Calculated properties

CsAsPo2 in R-3m by r2SCAN+rVV10 -> first-neighbor distance r(As–Po) 3.01 angstrom, first-neighbor distance r(Cs–Po) 3.86 angstrom